formula & symmetry & system & method & result \\
\hline
cubic BaDyS₂ & Fd-3m, no. 227 & wavelength: 555, thickness: 200 & PBEsol, for the best-conducting or the mean polarisation & energy of the lowest plasmon for the best-conducting or the mean polarisation 1.95 eV \\
gamma-palladium dichloride & - & temperature: 300, bands: hse06, carriers: holes, doping: 19 & perturbation theory (r2SCAN) & electronic permittivity, as AMSET was given it 6.0 \\